Simulation summary

Formula	Symmetry	System	Functional	Remark	Electron affinity χ [eV]
AgOF	No. 12	(010) facet, thickness t = 7.2 Å	HISS	doubtful: the cells may be in different spin or electronic states, so their differences needn't come from the stated change	5.40
In6Ga2TeSe7	Cm	sheet, 2 layers	TM	doubtful	4.20